Simulation summary

r2SCAN meta-GGA gives Y2RhIrAl in #44 a C11 of 192 GPa, a C12 of 103 GPa, a C13 of 93.7 GPa, a C22 of 176 GPa, a C23 of 55.9 GPa and a C33 of 220 GPa.

r2SCAN+rVV10 gives Ge3TeSe2 in #11 a C46 of -4.3 GPa.

r2SCAN meta-GGA gives Rh4IrGa5 in #123 a C11 of 307 GPa, a C12 of 173 GPa, a C13 of 171 GPa, a C33 of 311 GPa, a C44 of 80.1 GPa and a C66 of 80.6 GPa.

r2SCAN meta-GGA gives ReN2 in #14 a C11 of 875 GPa, a C12 of 221 GPa, a C13 of 247 GPa, a C22 of 754 GPa, a C23 of 241 GPa and a C33 of 659 GPa.

r2SCAN meta-GGA gives Y2Pt5Ga4 in Fmmm a C11 of 284 GPa, a C12 of 80.8 GPa, a C13 of 116 GPa, a C22 of 198 GPa, a C23 of 99.8 GPa and a C33 of 228 GPa.

r2SCAN+rVV10 gives TaW2Se4S2 in #160 a C11 of 205 GPa, a C12 of 51.8 GPa, a C13 of 10.6 GPa, a C33 of 51.6 GPa, a C44 of 14.2 GPa and a C14 of 1.1 GPa.

r2SCAN meta-GGA predicts that cation-ordered wurtzite Zn3WN4 has a C11 of 257 GPa, a C12 of 123 GPa, a C13 of 107 GPa, a C22 of 253 GPa, a C23 of 105 GPa and a C33 of 276 GPa.

r2SCAN meta-GGA predicts that CaSnO3 in #62 has a C11 of 303 GPa, a C12 of 102 GPa, a C13 of 121 GPa, a C22 of 284 GPa, a C23 of 101 GPa and a C33 of 265 GPa.

r2SCAN meta-GGA predicts that Y3Fe2Ge4 in #12 has a C11 of 127 GPa, a C12 of 82.6 GPa, a C13 of 39.0 GPa, a C22 of 166 GPa, a C23 of 43.3 GPa and a C33 of 196 GPa.

r2SCAN meta-GGA predicts that Sr2SnO4 in #138 has a C11 of 169 GPa, a C12 of 95.2 GPa, a C13 of 90.8 GPa, a C33 of 221 GPa, a C44 of 59.6 GPa and a C66 of 80.3 GPa.

r2SCAN+U predicts that KMn2O4 in #2 has a C45 of 1.4 GPa, a C46 of 3.5 GPa and a C56 of 4.8 GPa.

r2SCAN meta-GGA gives LiAuF4 in #15 a C46 of 3.5 GPa.